DFT results

(11-20) GaVC2 surface (P63mc, no. 186), film 8.3 angstroms in thickness
functional: DFT (PBEsol)
surface energy γ: 2.00 J m⁻²

Al4B4N4As3P (P-6m2, no. 187)
functional: PBE+D4
remark: doubtful: it includes the strain energy of another functional's geometry
AlBNAs–AlBNP mixing energy (P-6m2 endmembers as reference): -3.559 meV atom⁻¹

(11-20) AlGa2As3 surface (P3m1, no. 156), film 10.0 angstroms in thickness
functional: DFT (PBEsol)
ionization potential: 5.09 eV

Si3H, neutral H vacancy defect in a sheet, 32-site supercell
functional: DFT-LDA
calculated largest energy gap near the Fermi level: 0.333 eV
calculated energy separation between the highest filled and lowest empty states: 0.137 eV